{"compound": "Ga3Al2P2As3(1 0 0)", "space_group": "#44", "system": "8.0 Å film", "method": "DFT-LDA", "remark": "doubtful: the k-points may have missed a band edge, or a crossing of bands", "calculated band gap [eV]": 1.2}
{"compound": "Y2Ru3Ni", "space_group": "#166", "system": "neutral hydrogen interstitial, 24-atom cell, from the pure elements", "method": "PET-OMat-S (machine-learned potential)", "defect formation energy [eV]": 0.1}
{"compound": "rhombohedral Sb(11-20)", "space_group": "#166", "system": "10.9 Å film", "method": "PET-OMAD-S (machine-learned potential)", "surface formation energy [J m⁻²]": 0.6}
{"compound": "SnHfSi2O8", "space_group": "Imm2", "method": "SevenNet-l3i5 (machine-learned potential)", "volume per atom [A^3/atom]": 10}